Calculated properties

Compound, Symmetry, System, Theory, Calculated band gap [eV]
HgK2Cl4, C2/m, "(010) face, d_slab = 10.4 Å", PBEsol, 2.78
ScRbCs2F6, Fm-3m, -, HISS, 9.74
LuYSb2O8, C2, -, mBJ, 3.98
alpha-Mg2C3, -, -, PBEsol, 1.58